Fe$_{2}$O(O$_{2}$)$_{2}$ in No. 44
functional: HSE06
HSE06 mean altermagnetic band splitting: 0.187 eV